DFT results

Q: What does optB88-vdW//rev-vdW-DF2 give for HCl(ads) on Cl-precovered Ru(0001) with an Cl areal density of 6.9 × 10^14 cm⁻² (A = 1.02 nm²) (remark: the same calculation in rev-vdW-DF2 missed its lab check on clean surfaces; an adsorbed state may be short-lived; it binds differently on the clean surface)?
A: The adsorption energy penalty vs. the clean surface (positive = weaker binding) is 0.15 eV.

Q: What does harmonic transition-state theory on r2SCAN+rVV10//rev-vdW-DF2 give for CH3CH2CH3* → CH3CH2CH2* + H* on C49 TiSi2(021) (Si-terminated, a < c < b setting) (remark: the same calculation in rev-vdW-DF2 missed its lab check on barriers)?
A: The log10 of the forward rate constant in s⁻¹ at 200 °C is -2.5, the log10 of the forward rate constant in s⁻¹ at 300 °C is 0.0, the log10 of the forward rate constant in s⁻¹ at 400 °C is 1.8, the log10 of the reverse reaction rate per site in s⁻¹ at unit coverages and 300 °C is -5.4 and the log10 of the reactive sticking probability at 300 °C is -12.7.

Task: estimate the r2SCAN ΔSCF result for an O atom (neighbours Zn at 1.94 Å (which has 4 O), In at 2.07 Å (5 O), In at 2.19 Å (6 O), Ga at 2.32 Å (5 O)) in amorphous In-Ga-Zn-O (In:Ga:Zn = 2:1:1) (defect-free quenched configuration #1) (remark: not checked against measurements; a learned potential made the glass).
Answer: O 1s core-level shift (CLS) from the mean O binding energy in the pristine film -0.33 eV

Task: estimate the r2SCAN+rVV10 result for one Ag atom on suspended single-layer 1H-WSe2 with two vertically aligned Se vacancies, one per face (at its final position after adsorption).
Answer: atoms-in-molecules (AIM) charge on Ag 0.12 e, Hirshfeld atomic spin moment, Ag 0.03 Bohr magnetons, M_tot 1 Bohr magnetons and d_min(Ag–W) 2.79 Å